At the B2GP-PLYP-D3(BJ)//ωB97X-D3(BJ) level, the gas-phase dissociative ionization e⁻ + ZrCl4(NCMe) → ZrCl3(NCMe)⁺ + Cl + 2 e⁻ (NCMe: acetonitrile) (remark: not checked against measurements) shows a thermochemical threshold Eth(0 K) of 10.56 eV.

At the r2SCAN level, Mn at the symmetric (11-22)[1-100] tilt GB in Ru (hcp) (sitting substitutionally on Ru positions, solute excess counted as 1.06 solute atoms per nm²) shows a minimum Mn-Ru internuclear distance of 2.62 Å, a net Bader charge of the Mn solute atom of 0.72 e, a grain boundary expansion relative to the clean boundary, measured along the boundary normal of 0.00 Å and a local magnetic moment on the Mn solute of 3.37 μ_B.

At the transition-state theory on optB88-vdW//r2SCAN+rVV10 level, (1,3-cyclohexadiene)(p-cymene)ruthenium adsorbed on a full inhibitor layer of acetylacetone (enol) (bound by Hacac + NH2* → C5H7O2* + NH3; 3.4 per nm²), less one molecule per cell, on a-Si3N4 with 4.3 NH2/nm² and 4.3 NH/nm² (1.16 nm² supercell) (remark: not checked against measurements; crowded by its periodic images; one patch of a glass that a learned potential made; the slab has a lower form; with estimated vibrations) shows an Arrhenius E_des for intact molecular desorption at 250 °C of 1.05 eV, a log10 of the molecular desorption rate constant in s⁻¹ at 150 °C of 6.4, a log10 of the molecular desorption rate constant in s⁻¹ at 250 °C of 8.8 and a log10 of the molecular desorption rate constant in s⁻¹ at 350 °C of 10.4.

At the harmonic transition-state theory on RPBE//rev-vdW-DF2 level, the reaction SiN(CH3)2* → N(CH3)2* + Si* on Si-terminated Mo5Si3(110) shows a log10 of the forward rate coefficient in s⁻¹ at 200 °C of -4.1, a log10 of the forward rate coefficient in s⁻¹ at 300 °C of -1.3, a log10 of the forward rate coefficient in s⁻¹ at 400 °C of 0.6 and a log10 of the reverse rate constant in s⁻¹ at 300 °C, per site at unit coverages of 3.2.

At the HSE06 level, Y on Ge's site in zinc-blende GeSi (F-43m) (with the pure elements as reservoirs) (remark: not converged with the cell's size; a hybrid suits this metal reservoir poorly; not checked against measurements) shows a formation energy in the +1 charge state with the Fermi level at the valence band maximum of 2.27 eV and a formation energy in the 0 charge state with the Fermi level at the valence band maximum of 2.44 eV.

At the transition-state theory on r2SCAN+rVV10 (no better than guessing on published processes) level, the initial uptake of HfCl4 after the inhibitor butanethiol (100 Pa; a layer with a one-molecule gap in each cell wherever it stays) on bare NiSi(010), in the setting Pnma, whose b is the shortest axis versus amorphous SiO2 with 4.1 OH per nm² (at 10 Pa precursor) (remark: this method missed its lab check on sticking probabilities; first steps on ideal surfaces, not a film's selectivity; one patch of a glass that a learned potential made; the limits are for a further step that takes 1 s or no time; the slab has a lower form; this approach missed its lab check on selectivity; uptake on NiSi(010) is rough) shows a lower limit of log10 of the uptake rate on NiSi(010) over that on SiO2 at 150 °C of -8.3, a lower limit of log10 of the uptake rate on NiSi(010) over that on SiO2 at 250 °C of -10.0, a lower limit of log10 of the uptake rate on NiSi(010) over that on SiO2 at 350 °C of -11.1, an upper estimate of the log10 relative uptake rate, NiSi (010) versus SiO2, at 150 °C of 0.0, an upper estimate of the log10 relative uptake rate, NiSi (010) versus SiO2, at 250 °C of 0.0 and an upper estimate of the log10 relative uptake rate, NiSi (010) versus SiO2, at 350 °C of 0.0.

At the PBEsol ΔSCF on HSE06 geometries level, an O atom (bonded to 2 Si at 1.63 to 1.64 Å with an angle of 142°; 3.2 Å from the defect's centre; 1.7 Å into the amorphous SiO2 from the interface) at a Si dangling bond (backed by three Si, a model of the Pb1 centre) (charge 0; spin moment 1 μB; 0.6 Å into the Si from the interface) in a stack of nitrided SiO2 layer on (001)-oriented Si (remark: atoms' shifts narrowly missed their lab check; one small model of the interface) shows an initial-state part of ΔEB(O 1s) w.r.t. the mean EB of interior sites in amorphous SiO2 with the defect absent of 0.08 eV and a final-state contribution to the O 1s core-level shift relative to the mean line inside defect-free amorphous SiO2 of -0.63 eV.

According to r2SCAN, an In atom (bonded to 7 O; to 6 O without the defect; 3.21 Å from the defect) at interstitial H (charge +1; as a hydroxyl; nearest metals Ga at 2.4 Å, In at 2.7 Å, Ga at 3.0 Å, Ga at 3.0 Å and In at 3.1 Å) in amorphous In-Ga oxide (In:Ga = 1:1) (remark: such values missed their lab check, which had only other elements; a learned potential made the glass) has a ¹¹⁵In quadrupolar coupling constant C_Q of -180 MHz and an electric field gradient asymmetry parameter of 0.86.

According to r2SCAN + Boltzmann transport with electron-phonon scattering, Au (Fm-3m) has a resistivity due to electron-phonon scattering at 295 K of 2.82 uOhm cm and a carrier mean free path of the electrons at 295 K, as the ρλ product over the electron-phonon resistivity of 30.3 nm.

At the ωB97X-D3(BJ) level, gaseous [(ZnF2)2]⁻ (doublet, rearranged, anion of: zinc difluoride dimer) shows a Hirshfeld q_min(Zn) of 0.13 e, a most positive Hirshfeld charge on a single Zn atom of 0.47 e, a Hirshfeld q_min(F) of -0.46 e, a most positive Hirshfeld charge on a single F atom of -0.38 e, a minimum Zn atomic spin population (Hirshfeld) of 0.01 and a max. Hirshfeld spin on any one Zn atom of 0.89.

According to HISS, V(Al) in sapphire (Al2O3) (total magnetic moment 2 μB for q = +1 and 3 μB for q = 0, metastable configuration at q = +1) (remark: may be a broken-symmetry spin state; the spin is unsure) has a total mass-weighted distortion ΔQ (+1/0) of 1.65 amu^½ Å and a maximum displacement of any atom between the q = +1 and q = 0 geometries of 0.19 Å.

At the LAK on r2SCAN geometries level, an O atom (neighbours Zn at 1.90 Å (which has 4 O), Zn at 1.99 Å (4 O), Zn at 2.01 Å (4 O), Zn at 2.05 Å (4 O); 2.31 Å from the defect) at interstitial H (charge -1; as H on metal; nearest metals Zn at 1.8 Å, In at 1.9 Å, Zn at 2.0 Å, Zn at 3.0 Å and In at 3.1 Å) in amorphous ternary oxide containing indium and zinc in a mole ratio of 1 to 1 (remark: such values missed their lab check; a learned potential made the glass; it may ionize in a larger cell; usually not the lowest form at this charge; the sign means little, as η is near 1) shows a ¹⁷O NMR quadrupolar coupling parameter C_Q of -2.30 MHz and an electric field gradient asymmetry parameter of 0.91.